At the r2SCAN+rVV10 level, a surface O atom (bonded to 2 Zr, and to Ta of the adsorbate; level with the adsorbate-free surface's top heavy atom; one of 2 alike) beside the adsorbed product of the step O-H* + Ta(NMe2)5 → O-Ta(NMe2)4* + HNMe2 on hydroxylated monoclinic ZrO2(001) surface (7.5 bridging OH/nm²) (coverage 0.93 per nm²) (remark: the product may have lower forms) shows a shortest bond length O-Zr of 2.19 Å, a longest bond length O-Zr of 2.22 Å and a bond length O-Ta (to the adsorbate) of 2.01 Å.